{"formula": "Ga3Rh2NiTi3", "sg": "P-62m", "xc": "r2SCAN", "mean Bader atomic volume of titanium [Å^3]": 10.0, "mean Bader atomic volume of nickel [Å^3]": 14.3, "mean Bader atomic volume of rhodium [Å^3]": 20.3, "mean Bader atomic volume of gallium [Å^3]": 15.0}
{"formula": "CrIn2BaF8", "sg": "P-1", "xc": "r²SCAN+U", "depth of the opposite-spin VBM below the overall VBM [eV]": 0.48, "opposite-spin conduction band edge above the CBM [eV]": 0.03}
{"formula": "Cu2Bi2YO4Se2", "sg": "I4/mmm", "xc": "r2SCAN", "plasma frequency [eV]": 1.84, "Fermi-surface rms average of v_F [×10⁵ m/s]": 3.32, "ρ·λ [×10⁻¹⁶ Ω m²]": 49.9, "lowest plasma frequency ω_p [eV]": 0.33, "maximum plasma frequency [eV]": 2.24, "ρλ along the most favorable axis [×10⁻¹⁶ Ω m²]": 33.7}
{"formula": "CrFeCuO4", "sg": "P4_122", "xc": "r²SCAN+U", "effective density of states in the valence band at room temperature [per cm³]": 1.3e+20, "splitting between the top valence band and the next same-spin band [eV]": 0.00, "energy separation between the spin-up and spin-down valence-band maxima [eV]": 0.62}
{"formula": "PaInTl2F8", "sg": "I-4m2", "xc": "r2SCAN", "heat of formation [eV per atom]": -3.00}
{"formula": "Ir2CaBa7O12", "sg": "R32", "xc": "r2SCAN", "mean Bader atomic volume of barium [Å^3]": 23.5, "mean Bader atomic volume of calcium [Å^3]": 12.4, "mean Bader atomic volume of iridium [Å^3]": 12.2, "mean Bader atomic volume of oxygen [Å^3]": 14.1}
{"formula": "Sb2Se3", "sg": "Fdd2", "xc": "r²SCAN+rVV10 shifted to the HSE06 gap", "calculated optical absorption onset relative to E_g [eV]": 0.01, "absorption threshold for vertical transitions at α = 10 μm⁻¹ [eV]": 1.00, "α_direct at λ = 589 nm [per μm]": 46, "ideal solar cell efficiency for a 0.5 μm thick absorber with direct absorption only [%]": 16.3}
{"formula": "Ga3PtSr2", "sg": "P-6m2", "xc": "r2SCAN", "number of electrons in occupied 5d states per Pt atom": 9.2, "E_F-referenced center of mass of the occupied Pt 5d partial DOS [eV]": -3.29, "number of electrons in occupied 4s states per Ga atom": 1.3, "E_F-referenced center of mass of the occupied Ga 4s partial DOS [eV]": -6.53, "number of electrons in occupied 4p states per Ga atom": 2.5, "E_F-referenced center of mass of the occupied Ga 4p partial DOS [eV]": -2.35}